{"formula": "tetragonal Y2Ni4PdAs3", "sg": "P-4m2", "xc": "r²SCAN", "average Y Bader charge [e]": 1.78, "average Ni Bader charge [e]": -0.21, "average Pd Bader charge [e]": -0.57, "average As Bader charge [e]": -0.72}
{"formula": "triclinic YPSe4", "sg": "P-1", "xc": "r2SCAN+rVV10", "average Y Bader charge [e]": 1.96, "average P Bader charge [e]": 0.51, "average Se Bader charge [e]": -0.62}
{"formula": "tetragonal Ta2Ir2Au", "sg": "P4/mbm", "xc": "r²SCAN", "average Ta Bader charge [e]": 1.58, "average Ir Bader charge [e]": -1.33, "average Au Bader charge [e]": -0.49}
{"formula": "rhombohedral La8SbP3Te4", "sg": "R-3m", "xc": "r2SCAN+rVV10", "average La Bader charge [e]": 1.59, "average Sb Bader charge [e]": -1.68, "average P Bader charge [e]": -1.88, "average Te Bader charge [e]": -1.35}
{"formula": "orthorhombic Sc3Cu4Si4", "sg": "Immm", "xc": "r²SCAN", "average Sc Bader charge [e]": 1.57, "average Cu Bader charge [e]": -0.39, "average Si Bader charge [e]": -0.79}
{"formula": "monoclinic Co6Al19", "sg": "C2/m", "xc": "r²SCAN", "average Co Bader charge [e]": -4.63, "average Al Bader charge [e]": 1.46}
{"formula": "tetragonal Bi3InTe4", "sg": "I4/mmm", "xc": "r2SCAN+rVV10", "average Bi Bader charge [e]": 0.51, "average In Bader charge [e]": 0.60, "average Te Bader charge [e]": -0.53}
{"formula": "Ag2Au3", "sg": "P-1", "xc": "r²SCAN", "average Ag Bader charge [e]": 0.22, "average Au Bader charge [e]": -0.15}
{"formula": "tetragonal ordered BaRh2Sb1.5As0.5", "sg": "P-4m2", "xc": "r²SCAN", "average Ba Bader charge [e]": 1.26, "average Rh Bader charge [e]": -0.60, "average Sb Bader charge [e]": 0.06, "average As Bader charge [e]": -0.32}
{"formula": "monoclinic Mn2Ga2Sn", "sg": "C2/m", "xc": "r²SCAN", "average Mn Bader charge [e]": 0.29, "average Ga Bader charge [e]": -0.15, "average Sn Bader charge [e]": -0.28}
{"formula": "CaRhIrO6", "sg": "P-31c", "xc": "r²SCAN", "average Ca Bader charge [e]": 1.67, "average Rh Bader charge [e]": 1.71, "average Ir Bader charge [e]": 2.19, "average O Bader charge [e]": -0.93}
{"formula": "KLiBe2As2", "sg": "P-3m1", "xc": "r²SCAN", "average K Bader charge [e]": 0.75, "average Li Bader charge [e]": 0.89, "average Be Bader charge [e]": 1.54, "average As Bader charge [e]": -2.36}
{"formula": "cubic Laves phase GdNi2", "xc": "r²SCAN", "average Gd Bader charge [e]": 1.28, "average Ni Bader charge [e]": -0.64}
{"formula": "Sc6SnSi2Se3", "sg": "C2/m", "xc": "r²SCAN", "average Sc Bader charge [e]": 1.60, "average Sn Bader charge [e]": -1.56, "average Si Bader charge [e]": -1.89, "average Se Bader charge [e]": -1.41}
{"formula": "monoclinic Ca3NiGe3", "sg": "C2/m", "xc": "r²SCAN", "average Ca Bader charge [e]": 1.35, "average Ni Bader charge [e]": -0.55, "average Ge Bader charge [e]": -1.16}
{"formula": "Zr3Ti2Pt3", "sg": "P63/mcm", "xc": "r²SCAN", "average Zr Bader charge [e]": 1.45, "average Ti Bader charge [e]": 1.31, "average Pt Bader charge [e]": -2.32}